| crystal | space group | case | functional | remark | result |
|---|---|---|---|---|---|
| Y4Rh2Co2BC | I4/mmm | -1% uniaxial strain along [001] | hybrid DFT (HSE06) | - | density of states within about 0.2 eV of the Fermi level 0.311 states/eV per atom; spin polarisation near the Fermi level 1.22 %; largest spin moment on one atom 1.471 μB |
| Pt4Mn3Fe | I4/mmm | - | AM05 | not the ground state; doubtful: it includes the strain energy of another functional's geometry | formation energy -0.20 eV/atom |
| Ag2TiGaO4 | C2/m | - | PBEsol+DMFT | - | largest lasting moment of a d shell in the paramagnet 0.302 μB; largest instantaneous moment of a d shell 1.313 μB; mass enhancement of the quasiparticles 1.404 |
| FeNb2Ga2 | P4/mbm | - | MS-PBEl | - | volume 15.6 Å³/atom |
| CrPt4AuP | P4/mmm | - | hybrid DFT (HSE06) | - | net magnetic moment 0.61 μB/atom |
| AgCu4CoSn2 | Pmm2 | -1% biaxial strain in the (010) plane | DFT (PBEsol) | - | theoretical band gap 0.00 eV |
| K2TlPO4 | Imm2 | - | GW (G0W0 from r2SCAN) | - | theoretical smallest direct gap 5.839 eV; median energy of the optical transitions 11.83 eV |
| Co3Ni2 | P-3m1 | - | r2SCAN-L | - | density of states within about 0.2 eV of the Fermi level 1.036 states/eV per atom; spin polarisation near the Fermi level -72.48 %; largest spin moment on one atom 1.703 μB |
| Ta12FeOs3 | I4/mmm | - | MACE-MPA-0 (machine-learned potential) | - | bulk modulus 290 GPa |
| Hg4S3Te | Pm | - | PET-OMat-S (machine-learned potential) | without LO-TO splitting | highest zone-center phonon frequency 250 cm-1 |
| AuSn2 | Pbca | - | DFT (r2SCAN) | - | density of states within about 0.4 eV of the Fermi level 0.334 states/eV per atom |
| CaSn2Te3 | P-3m1 | - | DFT (r2SCAN) | - | lattice constant a 4.521 Å; lattice constant c 11.14 Å; density 5.562 g/cm³; mean distance to the nearest neighbour 3.197 Å |
| FeIn4 | Im-3m | - | optB88-vdW | - | spin polarisation near the Fermi level 59.91 %; largest spin moment on one atom 1.971 μB |
| Sc5Ag4Cd | P4/mmm | - | DFT (PBEsol) | - | formation energy -0.31 eV/atom |
| TaNbSe5 | Pm | - | MACE-MPA-0 (machine-learned potential) | - | volume 28.3 Å³/atom |
| Sc2CuGa3 | P3m1 | - | DFT (r2SCAN) | - | lattice constant a 4.216 Å; lattice constant c 6.696 Å; density 5.841 g/cm³; mean distance to the nearest neighbour 2.597 Å |
| NbW4Mo5 | P4/mmm | - | MACE-MPA-0 (machine-learned potential) | without LO-TO splitting | highest zone-center phonon frequency 266 cm-1 |
| C7H9NO2S | P1 | - | HSE06+D3 | - | theoretical smallest direct gap 5.217 eV |
| Cr2PdTe6 | P-31m | at 8 GPa | DFT (LDA) | - | theoretical band gap 0.00 eV |
| Gd2Li2In | P4/mbm | - | DFT (PBEsol) | - | volume 23.2 Å³/atom |
| Cr2HgN | Pmmn | - | DFT (r2SCAN) | - | density of states within about 0.2 eV of the Fermi level 0.519 states/eV per atom; spin polarisation near the Fermi level 30.33 %; largest spin moment on one atom 3.133 μB |
| scheelite-type calcium tungstate | - | - | hybrid DFT (HSE06) | - | theoretical band gap 5.59 eV |
| HfPtVS6 | P312 | - | HSE06+D3(BJ) | - | largest spin moment on one atom 1.487 μB |
| Al5N3PAs | R3m | - | hybrid DFT (HSE06) | doubtful: it includes the strain energy of another functional's geometry | formation energy -0.79 eV/atom |